{"formula": "La3Pt2AuIn3", "sg": "P-62m", "xc": "hybrid DFT (HSE06)", "theoretical VBM–CBM gap [eV]": 0.00}
{"formula": "C6H15N3O7", "sg": "P21", "case": "under 1 GPa", "xc": "r2SCAN+D3(BJ)", "theoretical minimum direct energy gap [eV]": 4.157}